Computed values

| Crystal | Space group | System | Functional | Remark | Result |
|---|---|---|---|---|---|
| a regular Si-N bond near the interface of Si3N4 on the polar faces of Al0.25Ga0.75N | - | 1.1 Å into the amorphous Si3N4 from interface 2, the N face, (000-1), of Al0.25Ga0.75N against Si3N4, total charge 0, reaction: Si-N + H2O → Si-OH + H-N | r2SCAN | one path at one site in one model; the bonds that change differ from those named; an end point may not be fully relaxed; may include a change elsewhere in the stack; not checked against measurements | EIS relative to neutral site + H2O(g) -0.13 eV |
| α-quartz SiO2 | P3_221, #154 | C_{O}-K_{i} pair, charge 0, spin 1/2, about C1 symmetry, nucleus: Si with 3 O at 1.61 to 1.62 Å and 1 C at 1.82 Å, 1.82 Å from the atom with the most spin | r2SCAN on HSE06 geometries | the isotropic part lacks core polarization | ²⁹Si isotropic hyperfine coupling constant 46.2 MHz; silicon-29 dipolar hyperfine coupling constant (A∥ − A_iso)/2 -1.15 MHz |
| zinc-blende ZnSe | F-43m, #216 | F_{Se} center, q = +1, F relaxed off-site, no electron–phonon scattering, defect density 1e20 cm⁻³ | PBEsol (partly with r2SCAN force constants) + T-matrix and Boltzmann transport | the same calculation in r2SCAN missed its lab check on dopants that give free carriers; rough, as a distortion around the defect is nearly unstable | lattice thermal conductivity at 300 K with defect scattering from the mass difference only 16.9 W m-1 K-1 |
| Ca-doped GaAs (F-43m, 6.25% of Ga sites substituted, 1.4×10²¹ cm⁻³) | - | neutral dopants arranged periodically, fixed undoped r2SCAN cell, without spin-orbit interaction | HSE06 on r2SCAN geometries | this method missed its lab check | blue shift of the absorption edge 0.595 eV |
| non-crystalline Ga2O3 | - | reaction Ga-O + HBr → Ga-Br + H-O of one molecule with one Ga-O bond, attack on Ga bonded to 6 O, cleaving one typical 2.01 Å bond to O that links 3 Ga, at 112° and 136° to that bond | PBE0-D3(BJ) on r2SCAN+rVV10 geometries | the same calculation in r2SCAN+rVV10 missed its lab check on reaction energies; a learned potential made the glass; other bonds change too; the search is unsure in glasses with a metal; the molecule falls apart with no barrier; includes a lasting rearrangement of the glass | ΔE_rxn (vs. free molecule + empty glass, negative = favourable) 1.79 eV |
| amorphous InZnO_x (In/Zn = 1/2) | - | O atom (of a hydroxyl; neighbours Zn at 2.04 Å (which has 4 O), In at 2.17 Å (6 O), In at 2.24 Å (5 O); H at 0.979 Å; 0.98 Å from the defect) at interstitial H (charge +1; as a hydroxyl; nearest metals Zn at 2.5 Å, In at 2.5 Å, In at 2.7 Å, In at 2.7 Å and In at 2.8 Å), broadening of 1 eV, energy axis shifted so the ZnO peak matches experiment | r2SCAN with half a core hole | not checked against measurements; a learned potential made the glass | O K-edge XANES peak height (absolute cross section, peak 1 of 3) 0.78 Mb; O K-edge absorption cross section at the 2nd of 3 peaks 1.39 Mb; O K-edge XAS peak height (absolute cross section, 3rd of 3 peaks) 0.41 Mb |
| Co(0001) (clean surface) | - | C atom (bonded to O and W; one of 3 alike) of intact adsorbed W(CO)6, at a coverage of 1.19/nm² | RPBE ΔSCF on r2SCAN+rVV10 geometries | its lab check passed, but had no case like this; at best metastable, as a reacted form is lower | C 1s binding energy (referenced to the Fermi level, calibrated to one measured line) 285.57 eV |
| near-interface H interstitial at HfO2 on GaN(0001) | - | in GaN, 0.1 Å from interface 2 on its N face (000-1) facing HfO2, relaxed with 1 N bond(s) at charge +1 and 2 Hf bond(s) at charge -1 | HISS | one site in one model; the same calculation in HSE06 missed its lab check | Et − Ev (+1/-1), GaN 3.37 eV |
| m-HfO2 | - | La_{Hf}-N_{O} pair, defect charge -1, S = 1/2, O position (4 × Hf, d_avg = 2.20 Å), ~C1 point symmetry | DD-PBE0 on HSE06 geometries | this charge is never the stable one | integrated spin density summed over all Hf sites -0.01 electrons; integrated spin density summed over all La sites 0.05 electrons; integrated spin density summed over all N sites 0.80 electrons; integrated spin density summed over all O sites 0.15 electrons |
| phenol adsorbed on Si(111), with one H on each top Si atom | - | associative (non-dissociative) adsorption at 0.87 nm⁻² | ωB97M-V//r2SCAN+rVV10 | not checked against measurements | adsorption energy, negative when adsorption is favourable -0.46 eV |
| amorphous oxide with a metal composition of In:Ga:Zn = 1:3:2 | - | O atom (bonded to 2 Ga and 2 Zn; 3.56 Å from the defect) at interstitial H (charge -1; as a hydroxyl; nearest metals Zn at 2.7 Å, Ga at 2.7 Å, Ga at 2.9 Å, In at 2.9 Å and Ga at 3.2 Å) | LAK on r2SCAN geometries | such values missed their lab check; a learned potential made the glass; metals trap two of the electrons, and in HSE06 such forms are almost never as stable as charge +1 | NQCC C_Q for ¹⁷O -2.78 MHz |
| amorphous GaZnO_x (Ga/Zn = 5/1) | - | O atom (bonded to 3 Ga at 1.85 to 1.89 Å) (the highest in coupling of 3 such), undefected host, quenched structure no. 6 | r2SCAN with semicore states | such values missed their lab check; a learned potential made the glass | NQCC C_Q for ¹⁷O 6.44 MHz |
| wurtzite zinc monoxide | - | Tc-on-Zn substitution, charge-state-specific ground-state geometry | HSE06 | not checked against measurements | lowest principal value of the force dipole tensor at defect charge q = +3, Fermi level at the top of the valence band (positive when it dilates the crystal) 11.0 eV; intermediate principal double-force moment of the defect (elastic dipole, positive = expansive), charge +3, Fermi level at the top of the valence band 18.0 eV; maximum eigenvalue of the elastic dipole tensor Pij for q = +3 and EF = E_VBM (positive = expansive) 18.0 eV |
| HfSiO4 | I41/amd | Zn on Hf's site, charge -1, spin 1/2, about Cs symmetry | HSE06 | this charge is never the stable one | integrated spin density summed over all Hf sites -0.01 electrons; integrated spin density summed over all O sites 1.03 electrons; integrated spin density summed over all Si sites -0.01 electrons; integrated spin density summed over all Zn sites 0.00 electrons |
| amorphous GaZnO_x (Ga/Zn = 1/2) | - | O atom (neighbours Ga at 1.81 Å (which has 4 O), Zn at 1.93 Å (4 O), Ga at 2.21 Å (5 O); 2.85 Å from the defect) at interstitial H (charge -1; as H on metal; nearest metals Zn at 1.6 Å, Zn at 1.7 Å, Ga at 2.7 Å, Zn at 3.0 Å and Ga at 3.5 Å) | HSE06 ΔSCF on r2SCAN geometries | not checked against measurements; a learned potential made the glass; usually not the lowest form at this charge; includes a lasting rearrangement of the glass; without the cell's charged background, about 0.2 eV higher per unit of positive charge | XPS chemical shift ΔEb of the O 1s level relative to its mean in the defect-free film -0.91 eV |
| clean (101)-oriented anatase-type TiO2 surface | - | N atom (bonded to 2 H and N; donating 2 H bonds to O) of intact adsorbed N2H4, at a coverage of 0.86/nm² | HSE06 ΔSCF on r2SCAN+rVV10 geometries | not checked against measurements | N 1s core-level shift (CLS) from the line of N with bonds to 2 H and to N in gas-phase N2H4 -0.81 eV |
| amorphous GaZnO_x (Ga/Zn = 1/1) | - | O atom (bonded to 1 Ga and 3 Zn; 2.86 Å from the defect) at an O vacancy holding one H (charge +1; as H on metal; the missing O was bonded to 1 Ga and 2 Zn; nearest metals Zn at 2.0 Å, Ga at 2.1 Å, Zn at 2.3 Å, Ga at 2.9 Å and Ga at 3.2 Å) | HSE06 on r2SCAN geometries | such values missed their lab check; a learned potential made the glass | NQCC C_Q for ¹⁷O 3.75 MHz |
| non-crystalline ZrO2 | - | reaction Zr-O + H2S → Zr-SH + H-O of one molecule with one Zr-O bond, attack on Zr bonded to 6 O, cleaving one typical 2.04 Å bond to O that links 3 Zr, at 106° and 142° to that bond | rev-vdW-DF2 on r2SCAN+rVV10 geometries | not checked against measurements; a learned potential made the glass; other bonds change too; the search is unsure in glasses with a metal | insertion energy of the intact molecule from the gas phase to a site beside the bond in the empty glass 2.15 eV |
| MoN | Pnma | F trapped at a vacancy of N, F next to 6 Mo and 2 N | r2SCAN | not checked against measurements | interstitial F–vacancy binding energy without zero-point correction (positive = attractive) 3.68 eV; binding energy Eb between the vacancy and the F interstitial (zero-point vibrations included, positive if binding is favourable) 3.72 eV |
| gas-phase reaction HfCpCl3 + SiH3NHSiH3 → Hf(N(SiH3)2)CpCl2 + HCl | - | second reactant: a molecular model of an imide bridge; surface modeled: silicon nitride | ωB97X-D3(BJ) | - | entropy change of the reaction at 298 K and 1 bar -50.0 J/(mol K) |
| bilayer of SnSSe (S-Sn-Se from the bottom) in AbC CaB stacking | - | bottom-up stacking notation, uppercase anions | HSE06-D3(BJ) on r2SCAN+rVV10 geometries | not checked against measurements; sensitive to the layer spacing, which this method didn't relax | bilayer energy minus that of the AbC AbC stacking sequence 126.51 meV per unit cell |
| a shorted capacitor of polar (Pca21) HfO2 (001) between Au(111) electrodes | - | 8 cation planes thick, fcc Au strained to fit the film, abrupt single-domain model, polarization counted from cubic fluorite | RPBE on r2SCAN+rVV10 geometries | not checked against measurements; an electrode reconstructed | normal component of the electric field within the film (negative if directed against the polarisation) 0.8 MV/cm |
| polar orthorhombic (Pca21) ZrO2 with Al on 12.5% of the cation sites and compensating vacancies on 3.12% of the O sites | - | (111) film at +2% biaxial strain, one quasi-random Zr28Al4O62 cell | LDA | not checked against measurements; the polar phase is strongly distorted | lattice parameter a 5.194 Å; b-axis lattice constant 4.998 Å; c 5.057 Å |
| single Mo adatom on monolayer h-BN under 3% of biaxial tension | - | - | rev-vdW-DF2 | the same calculation in r2SCAN+rVV10 missed its lab check on barriers; a barrier under about 0.01 eV isn't resolved | adatom migration barrier for hopping in the most favourable direction 0.005 eV |